Calculated properties

Q: What does r2SCAN+D3(BJ)-ATM give for Zn2CdCaS4 in Amm2, #38?
A: The static permittivity is 8.

Q: What does r2SCAN+D3(BJ)-ATM give for ordered BeSe0.5Te0.5 in P-4m2, #115?
A: The static permittivity is 8.

Q: What does r2SCAN meta-GGA give for CsNaSe in P4/nmm?
A: The static permittivity is 8.

Q: What does r2SCAN meta-GGA give for Ag2SiS3 in P21/c?
A: The static permittivity is 10.

Q: What does r2SCAN+D3(BJ) give for YSeF in P4/nmm?
A: The static permittivity is 16.

Task: estimate the r2SCAN meta-GGA result for OsYNaH6 in F-43m, #216 (at 12 GPa).
Answer: static permittivity 10

Task: estimate the DFT (PBEsol) result for pyrite-type SiN2 (+1.5% uniaxial strain along [110]).
Answer: static permittivity 11

Q: What does r2SCAN meta-GGA give for ordered AuAlSe0.5S1.5 in P1, #1?
A: The static permittivity is 12.

Task: estimate the r2SCAN+D3(BJ)-ATM result for Au2BaO4 in I41/a, #88 (-1.2% uniaxial strain along [001]).
Answer: static permittivity 10

Q: What does r2SCAN meta-GGA give for zinc aluminum selenide in P-42m, #111?
A: The static permittivity is 9.

Q: What does r2SCAN meta-GGA give for ordered BaMgSe0.5S1.5 in Pmm2, #25?
A: The static permittivity is 13.

Q: What does DFT (PBEsol) give for ordered Sr2AsCl0.5Br0.5 in P2/m, #10 (+1% biaxial strain in the (100) plane) (remark: doubtful)?
A: The static permittivity is 15.